cubic CaLaPt4 (#216), neutral Pt vacancy, 24-atom cell, from the pure elements; HSE06 hybrid DFT (remark: doubtful: it includes the strain energy of another functional's geometry); formation energy 2.69 eV
cubic ScPdAuZn (#216), neutral Pd on the Zn site, 32-atom cell, from the pure elements; r2SCAN+SOC; formation energy -0.09 eV
orthorhombic ordered GaP0.75As0.25 (#17), neutral Ga vacancy (next to 2 As and 2 P), 32-atom cell, from the pure elements; r2SCAN+D3(BJ); formation energy 4.16 eV
trigonal Hf2PtS6 (#164), neutral Pt vacancy, 36-atom cell, from the pure elements; rVV10; formation energy 3.73 eV
monoclinic Y6BS5 (#12), neutral native S interstitial, 36-atom cell, from the pure elements; GGA-PBEsol; formation energy 1.06 eV
cubic HfTaAl4 (#216), neutral Al on the Hf site, 48-atom cell, from the pure elements; GGA-PBEsol; formation energy 1.60 eV
tetragonal Sr2H2BrI (#99), neutral native Br interstitial, 24-atom cell, from the pure elements; GGA-PBEsol; formation energy 0.51 eV
tetragonal La2Zn4GaAl3 (#115), neutral Ga on the Zn site (site 3 of 3), 30-atom cell, from the pure elements; GGA-PBEsol; formation energy -0.26 eV